{"compound": "RuO4/α-cristobalite SiO2(101) with 4.9 F nm⁻²", "system": "non-dissociative adsorption, θ = 0.61 nm⁻²", "method": "r2SCAN+rVV10", "min. nonbonded d(Ru···F), Ru in adsorbate, F in surface [Å]": 3.21, "largest change in Ru–O bond distance upon adsorption [Å]": 0.007}